tetragonal RhPt9Al2 (space group P4/mmm) / r2SCAN / Rh 4d partial density of states at the Fermi level per eV per Rh atom: 1.99 / Pt 5d partial density of states at the Fermi level per eV per Pt atom: 0.92 / Al 3p partial density of states at the Fermi level per eV per Al atom: 0.12
orthorhombic Sc2Au4Al3 (space group Cmce) / r2SCAN / Sc 3d partial density of states at the Fermi level per eV per Sc atom: 0.80 / Au 5d partial density of states at the Fermi level per eV per Au atom: 0.078 / Al 3p partial density of states at the Fermi level per eV per Al atom: 0.25
orthorhombic HfTi2As (space group Cmcm) / r2SCAN / Hf 5d partial density of states at the Fermi level per eV per Hf atom: 0.47 / Ti 3d partial density of states at the Fermi level per eV per Ti atom: 0.83 / As 4s partial density of states at the Fermi level per eV per As atom: 0.011 / As 4p partial density of states at the Fermi level per eV per As atom: 0.039
orthorhombic ScAgAl2 (space group Pnma) / r2SCAN / Sc 3d partial density of states at the Fermi level per eV per Sc atom: 0.29 / Ag 4d partial density of states at the Fermi level per eV per Ag atom: 0.013 / Al 3p partial density of states at the Fermi level per eV per Al atom: 0.067